First-principles data

Crystal, Space group, System, Theory, Result
(100) MgSr2B2O6 surface, "C2/m, #12", 7.9-Å-thick slab, DFT-PBEsol, surface energy σ 0.97 J/m^2
MgCdGe2P4, I-4, -, PET-MAD-S 1.6 (machine-learned potential), B_0 68 GPa
(001) NaSbO2 surface, "C2/c, #15", 8.7-Å-thick slab, SCAN, ionization potential (IP) 4.80 eV
In2GaP3, Imm2, "neutral Ga vacancy, 30-atom cell, from the pure elements", PET-OMat-S (machine-learned potential), E_form 4.25 eV